{"compound": "HfZrMoSe6", "system": "sheet", "method": "LDA", "net spin moment [μ_B/atom]": 0.16}
{"compound": "MoRu", "space_group": "P-6m2", "method": "PBEsol", "frequency of the lowest Γ-point optical mode (negative values denote imaginary frequencies) [cm⁻¹]": 134.7}
{"compound": "zinc-blende cadmium sulphide", "space_group": "F-43m", "system": "(111) in-plane biaxial strain of +1.5%", "method": "PBE", "calculated bandgap energy [eV]": 0.90, "experiment": "unstrained CdS (β, zincblende, F-43m): band gap = 2.5 eV"}
{"compound": "ilmenite-type MnNiO3", "system": "ε_[1-100] = +4.5%, uniaxial", "method": "PW91", "remark": "not the ground state", "maximum local spin moment [Bohr magnetons]": 2.934, "experiment": "unstrained MnNiO3 (R-3): ordered moment = 2.2 μB (for Mn, neutron diffraction)"}
{"compound": "Cl6MoV", "space_group": "P-31m", "system": "in the unit cell of VMoBr6", "method": "rVV10", "calculated bandgap energy [eV]": 0.00}
{"compound": "Ga2Nb3", "space_group": "P4/mbm", "method": "rSCAN", "remark": "doubtful: it includes the strain energy of another functional's geometry", "ΔH_f [eV per atom]": -0.45}
{"compound": "ordered In0.5Al0.5P", "space_group": "P-4m2", "system": "in the unit cell of GaAlP2", "method": "PBEsol", "VRH shear modulus G [GPa]": 33.62, "polycrystalline Young's modulus (Hill) [GPa]": 92.34, "C11 [GPa]": 178.8, "C12 [GPa]": 82.15, "C13 [GPa]": 107.0}
{"compound": "ordered Hf0.5Zr0.5O2", "space_group": "C2/m", "method": "optB86b-vdW+U", "calculated minimum direct energy gap [eV]": 4.329}
{"compound": "Ru3Co2Ni", "space_group": "P-3m1", "method": "SevenNet-0 (machine-learned potential)", "K_0 [GPa]": 245}
{"compound": "Hg6S2Se3Te", "space_group": "P3m1", "system": "-2% biaxial strain in the (0001) plane", "method": "r²SCAN", "mean atomic volume [Å3/atom]": 28.7}
{"compound": "Mn8ZnZr3", "space_group": "Cm", "method": "PBE", "net spin moment [μ_B/atom]": 0.00}
{"compound": "ordered Hf0.5Ti0.5O2", "space_group": "I-4m2", "system": "(001) in-plane biaxial strain of -2.4%", "method": "MACE-MPA-0 (machine-learned potential)", "mean atomic volume [Å3/atom]": 12.8}
{"compound": "Ge3MoSi3W2", "space_group": "Cm", "method": "PBEsol", "calculated bandgap energy [eV]": 0.00}
{"compound": "AgIO4", "space_group": "I-42m", "system": "(001) in-plane biaxial strain of +1%", "method": "PBE+D3(BJ)", "frequency of the lowest Γ-point optical mode (negative values denote imaginary frequencies) [cm⁻¹]": 77.92}
{"compound": "ReSSe", "system": "nanosheet", "method": "PBE", "mean nearest-neighbor separation [Å]": 2.450, "distance between the outermost atomic planes [Å]": 3.426, "lattice parameter along the a axis [Å]": 3.126, "avg. NN distance at the Re site (6 neighbors) [Å]": 2.492}
{"compound": "HfO2", "space_group": "P42/nmc", "system": "+3% biaxial strain in the (001) plane, other dimensions held", "method": "SevenNet-0 (machine-learned potential)", "ΔE vs. the undeformed cell [meV per atom]": 35.53, "half-trace of the in-plane stress tensor (compression negative) [GPa]": 16.13}
{"compound": "KAlHf2O6", "space_group": "Fm-3m", "method": "PBE", "K_0 [GPa]": 148}
{"compound": "cadmium(II) iodide (CdI2)", "system": "nanosheet", "method": "PBE+D3(BJ)", "electron affinity (EA) [eV]": 3.86}
{"compound": "SnGeSi2O8", "space_group": "Imm2", "system": "+1% uniaxial strain along [010]", "method": "rigid-ion Morse (force field)", "ΔE vs. the undeformed cell [meV per atom]": 1.114, "uniaxial stress (tension positive) [GPa]": 3.714}
{"compound": "ordered In0.25Ga0.75Se0.75S0.25", "space_group": "P3m1", "system": "ε_[1-100] = +3%, uniaxial", "method": "PET-MAD-S 1.6+D3(BJ) (machine-learned potential)", "frequency of the lowest Γ-point optical mode (negative values denote imaginary frequencies) [cm⁻¹]": 20.10}
{"compound": "Ge3Pd6Si3Zr", "space_group": "P-6m2", "method": "PW91", "remark": "doubtful: it includes the strain energy of another functional's geometry", "ΔH_f [eV per atom]": -0.33}
{"compound": "ordered Hf0.25Zr0.5Ti0.25N", "space_group": "Imma", "system": "Imma site ordering, fraction of unlike pairs = 46%", "method": "LDA", "remark": "doubtful: it includes the strain energy of another functional's geometry", "ΔH_f [eV per atom]": -2.14}
{"compound": "AsS3Tl3", "space_group": "R3m", "system": "+2% equibiaxial strain in (11-20), other strain components zero", "method": "PBEsol", "conduction-band effective mass [m0]": 0.35}
{"compound": "FeO2Zn", "space_group": "P4/mmm", "method": "MACE-MPA-0 (machine-learned potential)", "frequency of the lowest Γ-point optical mode (negative values denote imaginary frequencies) [cm⁻¹]": 119.6}
{"compound": "HgS2Sn", "space_group": "P4mm", "method": "PBEsol", "remark": "doubtful: it includes the strain energy of another functional's geometry", "ΔH_f [eV per atom]": -0.15}
{"compound": "willemite-II silicon nitride", "method": "PET-OMat-S (machine-learned potential)", "VRH shear modulus G [GPa]": 162.0, "polycrystalline Young's modulus (Hill) [GPa]": 399.9, "C11 [GPa]": 392.4, "C12 [GPa]": 179.5, "C44 [GPa]": 214.8, "experiment": "Si3N4 (phase not stated): Young's modulus = 310 GPa (bulk ball); Si3N4 (β, P63/m): shear modulus = 125 GPa (ceramic, isotropic polycrystal)"}
{"compound": "L12 AuCu3", "space_group": "Pm-3m", "system": "(001) in-plane biaxial strain of +1.6%", "method": "BLYP", "remark": "doubtful", "average v_F [10⁵ m/s]": 8.895}
{"compound": "AlI3O9", "space_group": "P63", "system": "on the lattice of FeI3O9", "method": "PBEsol", "calculated minimum direct energy gap [eV]": 2.878}
{"compound": "PdPtSi2Ti2", "space_group": "Pmn2_1", "system": "(100) in-plane biaxial strain of +1%", "method": "PBE", "calculated bandgap energy [eV]": 0.00}
{"compound": "CoFePd", "space_group": "P3m1", "method": "PBEsol", "net spin moment [μ_B/atom]": 1.56}
{"compound": "S8SnTi2W", "space_group": "C2/m", "system": "ε_[001] = -2%, uniaxial", "method": "GFN1-xTB (tight binding)", "mean atomic volume [Å3/atom]": 18.4}
{"compound": "Zn6PAs3", "space_group": "R-3m", "method": "PBE", "ΔH_f [eV per atom]": 0.09}